DFT results

r²SCAN gives a Ga atom (with a share of the trapped electrons; neighbours O at 1.81, 1.86 and 1.92 Å; nearest metal In at 2.59 Å; 2.5 Å from the defect) at interstitial H (charge -1; as a hydroxyl; nearest metals Zn at 2.4 Å, Zn at 2.5 Å, Ga at 2.5 Å, Ga at 2.5 Å and In at 2.8 Å) in amorphous InGaZnO4 (remark: a learned potential made the glass; metals trap two of the electrons, and in HSE06 such forms are almost never as stable as charge +1) an excess s-electron population in the atomic sphere over that of the same atom in the absence of the defect of 0.08.